Calculated properties

formula  theory  remark  reaction energy with each species adsorbed separately [eV]
elementary step NiCl2* → NiCl* + Cl* at the Ni/Si-terminated (111) surface of NiSi  r2SCAN+rVV10//rev-vdW-DF2  this method puts whole depositions too far uphill  -0.78
removal of the CH3C(O)CHC(CH2)O ligand from adsorbed Ru(CH3C(O)CHC(CH2)O) on Ru(10-11) to form Ru* + CH3C(O)CHC(CH2)O*  optB88-vdW//rev-vdW-DF2  this method puts whole depositions too far uphill  -0.32